Calculations on SrO [P63/mmc] (+2% biaxial strain in the (11-20) plane) with PBEsol yield a threshold energy for strong absorption (10 per micrometer) of 3.639 eV, a 589 nm reflectivity of 13.04 %, a refractive index n (λ = 589 nm) of 2.130, an optical extinction coefficient at a wavelength of 589 nm of 0.000, a refractive index n (λ = 193 nm) of 2.094 and an optical extinction coefficient at a wavelength of 193 nm of 0.554. When unstrained SrO (rock-salt, Fm-3m) is measured, the refractive index is 1.87 (at 589 nm).
Calculations on wurtzite-stannite CZTS with CAM-B3LYP yield a calculated electronic band gap of 4.18 eV.